Simulation summary

SiH₂I₂* → SiH₂I* + I* on δ-Ni₂Si(100) (b < a < c), Ni-terminated, 5.7 Cl nm⁻² precoverage, 1.05 nm² cell
functional: harmonic transition-state theory on rev-vdW-DF2
remark: this method missed its lab check on clean surfaces' barriers
log10 of the reverse reaction rate per site in s⁻¹ at unit coverages and 300 °C: -0.8
log10(reaction probability per collision from the gas) at 300 °C, site blocking by the layer ignored: 0.0

layer of atomic H on the Ru(10-10) surface, 14.4 H atoms/nm²
functional: rev-vdW-DF2
remark: this method missed its lab check on pure metals
mean adsorption energy per H atom relative to gaseous ½ H₂, negative if exothermic: -0.53 eV

amorphous Ga-Zn mixed oxide with a molar Ga-to-Zn ratio of 1:2, O atom (bonded to 4 Zn; 3.34 Å from the defect) at an O vacancy holding one H (charge +1; as H on metal; the missing O was bonded to 4 Zn; nearest metals Zn at 1.7 Å, Zn at 2.0 Å, Zn at 2.2 Å, Zn at 2.7 Å and Zn at 3.2 Å)
functional: HSE06 on r2SCAN geometries
remark: such values missed their lab check; a learned potential made the glass
¹⁷O NMR quadrupolar coupling parameter C_Q: -2.77 MHz

bis(cyclopentadienyl)ruthenium adsorbed on a bare Co(0001) slab, coverage 1.19 per nm², intact
functional: rev-vdW-DF2
remark: the same calculation in r2SCAN+rVV10 missed its lab check; partly dissociated, with a bond stretched by over 18%; at best metastable, as a reacted form is lower in r2SCAN+rVV10
ΔE_ads (negative means binding): -1.19 eV

a-InGaZnO (In:Ga:Zn = 3:1:2), O atom (bonded to 2 In and 1 Ga; 3.22 Å from the defect) at an O vacancy holding one H (charge +1; as H on metal; the missing O was bonded to 1 In and 2 Zn; nearest metals Zn at 1.9 Å, Zn at 2.0 Å, In at 2.1 Å, In at 3.3 Å and Ga at 3.4 Å)
functional: HSE06 on r2SCAN geometries
remark: such values missed their lab check; a learned potential made the glass
¹⁷O NMR quadrupolar coupling parameter C_Q: 5.07 MHz

a-Al₂O₃ (7.2 OH/nm²), surface O atom (bonded to H and Al, and to Mg of the adsorbate; 0.2 Å below the adsorbate-free surface's top heavy atom) beside adsorbed MgCp2 (with a ligand detached from its metal), coverage 0.90 per nm²
functional: r2SCAN on r2SCAN+rVV10 geometries
remark: one small patch, and a learned potential made the glass; the surface is metastable, as it has a lower form; partly dissociated, with a bond stretched by over 18%; a bond of the surface opens
ground-state Bader charge of O: -1.49 e
Bader charge of O with the core hole (hole charge included): -0.90 e

HfO₂ with the monoclinic P21/c structure, Y acceptors on 12.5% of the cation sublattice, O-site vacancies (3.12%) providing charge compensation, clamped to the polar phase's (001) plane at 0% biaxial strain, in its own lowest orientation, one quasi-random Hf28Y4O62 cell
functional: r2SCAN meta-GGA
remark: not checked against measurements
energy difference from the polar Pca2_1 film, E − E_film(Pca2_1): -25.5 meV per formula unit

glassy La₂Hf₂O₇, reaction La-O + NH3 → La-NH2 + H-O of one molecule with one La-O bond, at one 2.55 Å bond picked as typical, with the attacked La bonded to 8 O, and the leaving O to 1 Hf and 3 La at angles of 90°, 102° and 103° to the bond
functional: PBE0-D3(BJ) on r2SCAN+rVV10 geometries
remark: a learned potential made the glass; a higher saddle may lie on the way
calculated electronic gap of the cell at k = 0 in the transition state (TS): 5.71 eV

sinoite (disilicon dinitride oxide), N-O pair (N_O–O_N), in its lowest form at each charge
functional: HSE06 hybrid DFT
remark: not checked against measurements
relaxation volume ΔV_rel of the 0 charge state: -0.5 Å3
biaxial strain coefficient of the formation energy, (001) plane, tensile strain positive, charge state q = 0: -42 meV/%
strain derivative of the defect formation energy under uniaxial tension along [100], charge state 0: -63 meV/%

hydroxylated bixbyite Y2O3(111), with 3.1 bridging OH per nm², after adsorbing 3.1 HCl per nm², removal of one surface atom as YCl3(g), 1.94 nm² cell
functional: RPBE//r2SCAN+rVV10
remark: not checked against measurements; a rebuilt layer, which a real surface needn't reach; an upper bound
lowest-energy removal cost among the sites examined, any ligands taken off the surface: 5.09 eV

reaction NiCp2* → Ni(cyclo[CCHCHCHCH])(Cp)* + H* on Al-terminated Ni2Al3(10-11)
functional: RPBE//rev-vdW-DF2
forward barrier E_a,fwd, referenced to the adsorbed reactant: 1.38 eV
transition-state energy relative to the gas-phase reactant: 0.54 eV

cubic Zn₄SeS₃ (P-43m), Cl-on-Se substitution (Cl_Se), an ordered alloy
functional: r2SCAN meta-GGA
Bader charge of the Cl atom in charge state +1: -0.65 e

beta-silicon nitride, Hf-vacancy pair (Hf_Si–V_N), on the N site with 3 Si neighbours at a mean 1.74 Å, net spin 1 μB at charge -2 and 0 μB at charge -3
functional: r2SCAN + one-dimensional multiphonon theory with HSE06 coupling
remark: the repulsion is overstated; such values missed their lab check badly, and real capture can be far faster
direct multiphonon-emission cross section for conduction-band electron capture at 300 K, q = -2: 2.9e-22 cm²

gas-phase ligand exchange Ti(N(CH3)2)2Cl2 + AlH3 → TiH(N(CH3)2)2Cl + AlH2Cl
functional: ωB97X-D3(BJ)
Ti–Cl bond distance (reacting bond, first reactant): 2.23 angstrom
Mayer bond order (MBO) of the reactive Ti–Cl bond in the first reactant: 1.03
Ti Hirshfeld charge (first reactant): 0.45 e
length of the reacting Al–H bond in the second reactant: 1.59 angstrom
Mayer bond order of the second reactant's reacting aluminum–hydrogen bond: 0.95
q_Hirshfeld(Al) in reactant 2: 0.49 e

lone B ad-atom on W(211)
functional: RPBE
remark: the same calculation in r2SCAN+rVV10 missed its lab check on barriers; the saddle lies beneath the surface
hopping diffusion barrier along the second easiest direction: 1.463 eV

rock-salt magnesium oxide, Au-on-Mg substitution (Au_Mg), charge 0, spin 1/2, about D4h symmetry, nucleus: Mg with 6 O at 2.09 to 2.12 Å, 2.99 Å from the atom with the most spin, mean of 4 alike
functional: DD-PBE0 on HSE06 geometries
remark: the isotropic part lacks core polarization
isotropic hyperfine constant a(²⁵Mg): 0.80 MHz
²⁵Mg axial hyperfine parameter b (A∥ = a + 2b): -0.10 MHz

wurtzite AlN co-doped with Mg (8.33% of cation sites) and Ti (8.33% of cation sites), (0001) film at +1% biaxial strain, one quasi-random Al40Mg4Ti4N48 cell, lowest unconstrained path found for polarization reversal in 48 formula units
functional: DFT (PBEsol)
remark: not checked against measurements
ΔE_sw (switching barrier): 73.6 meV per formula unit

amorphous In-Ga-Zn oxide (In:Ga:Zn = 5:1:6), O atom (neighbours Zn at 1.87 Å (which has 4 O), In at 2.04 Å (5 O), In at 2.16 Å (6 O); 2.88 Å from the defect) at an O vacancy holding one H (charge -1; as H on metal; the missing O was bonded to 3 In and 1 Ga; nearest metals In at 2.2 Å, In at 2.6 Å, Ga at 2.7 Å, In at 2.8 Å and In at 3.3 Å)
functional: r2SCAN ΔSCF
remark: not checked against measurements; a learned potential made the glass; it may ionize in a larger cell; metals trap two of the electrons, and in HSE06 such forms are almost never as stable as charge +1; without the cell's charged background, about 0.2 eV higher per unit of positive charge
O 1s binding energy relative to the average for oxygen in the defect-free film: -1.09 eV

Rh(CH2CHCH2)(CO) adsorbed on Al/Rh-terminated RhAl(110) precovered with 4.9 AlCl per nm², 1.01 nm² cell
functional: rev-vdW-DF2
remark: this method missed its lab check on clean surfaces; an adsorbed state may be short-lived
E_f (vs. Rh(s), CH₄(g), H₂O(g), H₂(g)): 3.14 eV
shift in adsorption energy vs. the clean surface (positive if weaker): -0.30 eV

the reaction AlH3* → AlH2* + H* on Al/Ru-terminated RuAl(110)
functional: RPBE//rev-vdW-DF2
remark: the top lies below the separated reactants or products
forward barrier E_a,fwd, referenced to the adsorbed reactant: 0.04 eV
transition-state energy relative to the gas-phase reactant: -3.34 eV

a 5-atom Al cluster on monolayer 1T-SnS2, lowest flat-lying form
functional: r2SCAN+rVV10
shortest Al-Al internuclear distance in the cluster: 2.54 angstrom
shortest distance to a surface S atom: 2.34 angstrom
net Hirshfeld spin moment of the cluster: 0.0 μB
energy to detach the cluster from the support with its shape held frozen (positive if bound): 5.96 eV

O vacancy with added N near the amorphous HfO₂/amorphous InGaZn₄O₇ interface, 2.7 Å into the amorphous InGaZn4O7 from interface 1
functional: HSE06 hybrid DFT
remark: one site in one model; includes a wider rearrangement of the stack; a lower state of another sort isn't counted; a lower structure may be missing; the passivant doesn't stay bonded at the defect; an unsure charge correction; its depth differs with its charge; not checked against measurements
energy of reaction for passivation, atoms referenced to N₂ molecules, Fermi energy at midgap of a-InGaZn₄O₇ (negative = exothermic): -0.31 eV
ΔE of the reaction defect + NH₃ → passivated defect + 3/2 H₂ at E_F = midgap of amorphous InGaZn₄O₇ (ΔE < 0 exothermic): 0.81 eV

glassy HfAl₂O₅, one Kr atom, at one cell's bottleneck, in a ring of 5 Al and 5 O atoms, centred 1.17 Å from the nearest atom of the undisturbed glass, closest contact Kr to Al 2.48 Å, at the transition state
functional: r2SCAN+rVV10
remark: a learned potential made the glass; bonds of the glass change; a lower path may be missing
Bader atomic charge Q(Kr): -0.05 e
max. atomic displ. (host atoms): 1.83 angstrom
glass strain energy: 3.57 eV
residual deformation energy of the host after guest removal: 0.46 eV

the gas-phase dissociative electron attachment e⁻ + Ti(OMe)3(OSiMe3) → Ti(OMe)3⁻ + OSiMe3
functional: B2GP-PLYP-D3(BJ)//ωB97X-D3(BJ)
remark: not checked against measurements
thermodynamic threshold energy at 0 K: 5.06 eV

amorphous SiO₂ with a surface OH density of 4.1 nm⁻², band of the Si-O stretch of OH bonded to Si (mixed with the motion of the slab's own bonds; one mode per cell) at the reacting site after the step O-H* + (O)2Hf(C5H5)(NMe2)* → (O)3Hf(C5H5)* + HNMe2 (earlier: HfCp(NMe2)3 binds at O-H and loses NMe2 as HNMe2, then the grafted group loses NMe2 as HNMe2 to another O-H), 1.5 nm² cell
functional: DFT (PBEsol)
remark: such values missed their lab check in r2SCAN+rVV10; one small patch, and a learned potential made the glass; the product may have lower forms
harmonic vibrational frequency: 962 cm^-1

wurtzite aluminum nitride, C-on-Al substitution (C_Al), net spin 0 μB at charge +1 and 1 μB at charge 0
functional: HSE06 + one-dimensional multiphonon theory
remark: one vibration describes it poorly; from an extrapolated curve; near or past the s-wave limit, so it only shows fast capture; such values missed their lab check badly, and real capture can be far faster
direct multiphonon-emission cross section for conduction-band electron capture at 300 K, q = +1: 6.7e-14 cm²
direct multiphonon-emission cross section for conduction-band electron capture at 150 K, q = +1: 4.9e-14 cm²
direct multiphonon-emission cross section for conduction-band electron capture at 450 K, q = +1: 1.1e-13 cm²
electron capture coefficient C_n at 300 K by direct multiphonon capture, initial charge state +1: 1.4e-06 cm³/s
activation energy of the electron capture cross-section near 300 K, charge state +1: 0.03 eV

clean (111) surface of aluminum, Mo atom (in F4Mo; bonded to 4 F, and to Al of the surface) of reacted MoF6 (split into F4Mo (on Al) and 2 × F (on Al)), coverage 0.91 per nm²
functional: PBEsol ΔSCF on r2SCAN+rVV10 geometries
remark: its lab check passed, but had no case like this; its calibration, in a metal, may not carry over; other products may be lower; less sure for a transition metal in a compound
Mo 3d5/2 BE (vs. E_F, one-point calibration to experiment): 228.40 eV

dissociation of adsorbed SiH₃CH₃ into adsorbed SiH₂CH₃ and H on Mo/Si-terminated tetragonal MoSi₂(110)
functional: harmonic transition-state theory on optB88-vdW//rev-vdW-DF2
remark: the same calculation in rev-vdW-DF2 missed its lab check on barriers; an earlier saddle may be higher
decadic logarithm of the forward rate coefficient in s⁻¹ at 200 °C: 12.7
decadic logarithm of the forward rate coefficient in s⁻¹ at 300 °C: 12.7
decadic logarithm of the forward rate coefficient in s⁻¹ at 400 °C: 12.8
log10 of the reverse reaction rate per site in s⁻¹ at unit coverages and 300 °C: 12.4
log10 of the fraction of gas-phase collisions with the surface that lead to reaction at 300 °C: 0.0

the reaction MoO2I2* → MoOI2* + O* on Mo(110) precovered with 10.7 NH per nm², 1.12 nm² cell
functional: harmonic transition-state theory on optB88-vdW//rev-vdW-DF2
remark: the same calculation in rev-vdW-DF2 missed its lab check on clean surfaces' barriers; the layer rearranges into a higher form than its reference, and a lower one may exist; the saddle has no imaginary mode on a rigid slab; may be too fast, as any rise to the separated fragments isn't counted
decadic logarithm of the forward rate coefficient in s⁻¹ at 200 °C: 8.9
decadic logarithm of the forward rate coefficient in s⁻¹ at 300 °C: 9.4
decadic logarithm of the forward rate coefficient in s⁻¹ at 400 °C: 9.8

cubic platinum (Pt) (Fm-3m), isolated 0.68 nm thick (111) slab, 3 atomic layers, with 7.5 Cl atoms/nm² adsorbed in an ordered layer on the top face, 300 K, current along [1-21]
functional: r2SCAN on rescaled PBEsol geometries
remark: not checked against measurements; the adsorbed atoms are so close that they probably repel and overlap
ballistic conductance divided by width (G_b/W): 13.8 G₀/nm
Sharvin conductance per unit cross section G_Sh/A: 1.57 ×10¹⁵ S/m²
specific ballistic conductance (G/A) divided by its bulk value: 0.761
(σ/τ)/(σ/τ)_bulk at equal constant τ: 0.632
G_bal/G_bal,clean along the same crystal direction: 0.917

the aqueous reaction CH3COOH + Ti(OH)3(OTi(OH)3) → Ti(OH)3(OC(O)(CH3)) + Ti(OH)4, undissociated molecules at 1 mol/L in pure water, no explicit solvent
functional: LC-ωPBE-D3(BJ)/SMD//B3LYP-D4
remark: checked against only a few measurements
ΔG at 25 °C: 21.2 kJ mol⁻¹

gas-phase protolysis Co(EtCp)2 + CH3OH → Co(CH3O)(EtCp) + EtCpH, EtCpH: 1-ethylcyclopentadiene
functional: r2SCAN-D4//ωB97X-D3(BJ)
remark: the same calculation in ωB97M-V missed its lab check on activation energies; the saddle lies below the separated products; part of the path wasn't followed, so the barrier may be higher
enthalpy barrier at 298 K with respect to the free reactants on the doublet potential energy surface: 72.7 kJ mol⁻¹